Task: estimate the DFT-r2SCAN result for Cu (fcc) sigma-3 (111)[1-10] symmetric tilt grain boundary containing B (solute replacing Cu at the GB plane, 0.66 nm² of boundary per solute atom) (remark: this method missed its lab check).
Answer: energy of the segregated solute minus that of the solute on an interstitial site in bulk Cu 0.11 eV